DFT results

HSE06 predicts that NbSeBr [C2/m] has a theoretical band gap of 0.9 eV. r2SCAN predicts that Cu5FeS4 [P-42m] has a magnetic moment of 0.0 μB/atom. r2SCAN gives Y2NCl3 [C2/c] a theoretical band gap of 4.2 eV. r2SCAN predicts that TaO2F [P3121] has a density of 6.44 g/cm³, an energy above competing phases of -41 meV/atom and a cohesive energy of 6.91 eV/atom. HSE06 gives FePS [P21/c] a theoretical band gap of 2.1 eV. Experiment gives it a band gap of 0.25 eV (arsenopyrite type, ceramic, thermal gap, from data above 500 K, resistivity versus temperature). PBE gives Cr4B11 [R3m] a volume of 8 Å³/atom. r²SCAN+rVV10 predicts that CoMnTe2 [Pccm] has a largest atomic moment of 4.04 μB and a magnetisation of 0.00 T. a fit to the RPA's screening (on r²SCAN's bands) gives TlPbI3 [Cmcm] an inverse range of the screening of 1.12 Å⁻¹. HSE06 gives Ruddlesden-Popper Sr2MnO4 a narrowing of the HSE06 gap on aligning the spins of 1.27 eV and a HSE06 gap with parallel spins of 1.18 eV. r2SCAN gives LiCu3S2 [P1] a formation energy of -0.5 eV/atom. rev-vdW-DF2 predicts that KErTe2 [R-3m] (remark: 4f levels left out) has a theoretical band gap of 1.2 eV. PBE gives MnSeO4 [Cmcm] a density of 4.01 g/cm³, an energy above competing phases of 304 meV/atom and a cohesive energy of 4.09 eV/atom. When it is measured, the density is 4.311 g/cm³ (α, NiSO4 type, X-ray density).